At the an independent-particle absorption spectrum with spin-orbit coupling (r²SCAN, with HSE06's shift) level, rhombohedral BiAlO3 (gap: HSE06, wavelength: 589, thickness: 500) shows a computed absorption onset relative to the band gap with spin–orbit coupling of 0.02 eV, a n(589 nm) with SOC of 2.48 and a double refraction at a wavelength of 589 nm with spin-orbit effects included of 0.086.